antipolar orthorhombic (Pbca) Hf0.5Zr0.5O2 with Y on 6.25% of the cation sites and Ta on 6.25% of the cation sites (clamped to the polar phase's (001) plane at +2% biaxial strain, in its own lowest orientation, one quasi-random Hf14Zr14Y2Ta2O64 cell) was studied in LDA (remark: not checked against measurements), where its relative energy (polar Pca2_1 film = 0) equals -23.2 meV per formula unit.